First-principles data

CsAsI4 in Cmmm, No. 65; DFT (LDA); V/N: 46.1 Å³ per atom